{"formula": "TiZn4", "sg": "Imma", "xc": "r2SCAN+rVV10", "E_form [eV atom⁻¹]": -0.17}